Simulation summary

HSE06 hybrid DFT gives the (10$\bar{1}$0) Zn$_3$Cu$_2$Ni surface in No. 164 (7.1 Å thick film) a vacuum work function of 4.51 eV.
r2SCAN meta-GGA gives HgGa4Sb4Te in R3m an a of 4.379 Å and a lattice parameter c of 54.23 Å.
r²SCAN+SOC predicts that AgRuSc$_4$ in No. 123 has a near-Fermi-level density of states (DOS, window half-width ≈ 0.4 eV) of 1.089 states/eV per atom.
r2SCAN meta-GGA gives Co$_2$GdB$_2$C in No. 139 a magnetization M of 1.21 μ_B/atom.
rev-vdW-DF2 gives a 2D sheet of CoFePI in No. 25 (1-layer slab) a ΔE$_f$ of 0.02 eV per atom.
DFT-LDA predicts that the neutral $\mathrm{V_{O}}$ defect (site 3 of 4) in Ti$_2$PbCaO$_6$ in No. 38 (periodic cell with 30 atoms) has a calculated widest DOS gap near the Fermi level E$_F$ of 1.527 eV and a calculated occupied-unoccupied gap of 0.587 eV.
N12 gives ordered Ga$_{0.5}$Al$_{0.5}$Bi in No. 160 a calculated band gap of 0.00 eV.
HSE06 hybrid DFT predicts that the (110) surface of IrPdSi2 in Pmc21 (9.0 Å film) has a calculated band gap of 0.00 eV.
r2SCAN meta-GGA gives the neutral $\mathrm{V_{Ru}}$ defect (next to 3 Pt and 9 Ru) in PtRu$_5$ in No. 189 (periodic cell with 36 atoms) a near-Fermi-level density of states (DOS, window half-width ≈ 0.4 eV) of 0.920 states/eV per atom.
r²SCAN+rVV10 gives Al substituting for Ni (site 2 of 3) in Y2Ni4ZnGe3 in C222 (1 in 12) (remark: doubtful: it includes the strain energy of another functional's geometry) a substitutional energy of 0.04 eV.
r2SCAN meta-GGA predicts that the neutral $\mathrm{Te_{Ge}}$ defect (site 5 of 6) in Ge$_6$STe$_5$ in No. 1 (24-atom cell, μ$_i$ = μ$_i$(pure element)) (remark: doubtful: it includes the strain energy of another functional's geometry) has an E$_f$ of 1.14 eV.
DFT-LDA gives wurtzite-stannite HgCu$_2$GeS$_4$ a calculated occupied-unoccupied gap of 0.043 eV.
DFT (PBEsol) predicts that a (0001)-oriented slab of Bi$_2$Mg$_3$ (about 14 Å thick, with antimony in place of the outermost bismuth) has a VBM depth below vacuum of 5.31 eV.
r2SCAN meta-GGA gives Cl substituting for S in MgCu2SiSSe3 in Cm (1 in 4) an a of 7.986 Å, a lattice constant b of 7.890 Å, a lattice parameter c of 6.802 Å, an average nearest-neighbor distance at the 4-coordinate dopant site of 2.569 Å and a change in average atomic volume of 1.949 %.
HSE06 hybrid DFT gives a (100) film of Y2HfGa2 (about 14 Å thick (on the ordered crystal's own axes)) a near-Fermi-level density of states (DOS, window half-width ≈ 0.2 eV) of 0.760 states/eV per atom.
PET-OMAD-S (machine-learned potential) predicts that Ga$_2$In$_4$SbP$_5$ in No. 5 has a polycrystalline longitudinal sound velocity of 4.614 km s⁻¹, a transverse acoustic velocity v$_T$ in polycrystalline form of 2.502 km s⁻¹ and a Debye temperature from elastic wave velocities of 284.8 K.